Computed values

| formula | theory | valence band offset (BiInO3 relative to MgO) [eV] | conduction band offset (BiInO3 relative to MgO) [eV] |
|---|---|---|---|
| orthorhombic bismuth indate (110)/B1 magnesium oxide (100) heterostructure | r2SCAN+rVV10 with HSE06 band edges | -0.0670 | -2.92 |